Computed values

| crystal | symmetry | method | total magnetic moment per atom [μB per atom] |
|---|---|---|---|
| tetragonal RbCuMnS2 | I-4m2 | HLE17 | 1.0 |